Computed values

formula, space group, system, functional, remark, result
wolframite-type ScTaO4(001), -, 7.7 Å film, MACE-MPA-0 (machine-learned potential), -, specific surface energy 1.29 J m-2
Al4P3As, "Amm2, No. 38", "V_P^{0} center (site 2 of 2), 32-atom cell", PBEsol, -, net spin magnetic moment per cell 0.988 Bohr magnetons; largest local magnetic moment (spin contribution) 0.066 Bohr magnetons
Hf2ZrS3Se3, "P3m1, No. 156", "Se_Hf^{0} center (next to 3 S and 3 Se), 36-atom cell, from the pure elements", PET-OMat-S (machine-learned potential), doubtful: it includes the strain energy of another functional's geometry, formation energy 5.29 eV
NbPdSi(001), "Pnma, No. 62", 3.7 Å film, PBE, -, N(E) within ~0.2 eV of EF 0.735 states/eV per atom
matlockite-type BaFI, P4/nmm, "S substituting for I, 1 in 8", revPBE, doubtful: it includes the strain energy of another functional's geometry, substitution energy E_sub 2.14 eV
wurtzite MgSe(11-20), "P63mc, No. 186", 6.3 Å film, HSE06@PBE, -, E_vac − E_VBM 6.69 eV
In2GaAlO6, R-3, -, PBEsol, -, lowest ω_opt(Γ) (< 0 if imaginary) 94.93 cm^-1; one-third of the trace of the high-frequency dielectric tensor 4.589; zero-frequency electronic refractive index (directional average) 2.142
Hf2N2ClBr, "R3m, No. 160", "two-dimensional crystal, 2 layers", PBE, doubtful, E_vac − E_VBM 6.11 eV
Cd3Mg3Zn2S5Se3, "Cm, No. 8", -, PET-MAD-S 1.6 (machine-learned potential), -, polycrystalline shear modulus in the Voigt-Reuss-Hill approximation 19.87 GPa; Young's modulus E in the Hill approximation 53.42 GPa; maximum zone-centre vibrational frequency of the computational cell 363.1 cm^-1; mixing energy relative to Cd3Zn5S5Se3 and Cd3Mg5S5Se3 in the Cm structure 7.820 meV/atom
Ni8GeSi7, Cm, "Ag substituting for Ni (site 4 of 6), 6.25% Ag", LDA, -, N(E) within ~0.4 eV of EF 0.313 states/eV per atom
BaSnS2, -, "(010)-cut slab, about 12 Å thick, with Ca for the outermost Ba", PBEsol, -, ⟨dNN⟩ 2.648 Å; thickness excluding van der Waals radii 8.862 Å; nearest-neighbour distance from a substitution site to the rest of the slab 2.674 Å
PrSbTe(100), "P4/nmm, No. 129", 4.4 Å film, PBE, -, work function φ 4.88 eV